According to LDA on r²SCAN+rVV10 geometries, a free-standing HfO2 slab (parent phase: polar orthorhombic Pca21, orientation: (111), cation layers: 5) (polar axis c, at -1.5% biaxial strain, bare) (remark: not checked against measurements) has an E_rel of the parent bulk at equal strain (ref. unstrained bulk m-phase, P21/c) of 48.7 meV per cation and an E_vac(P+ face) − E_vac(P− face) of -2.22 eV.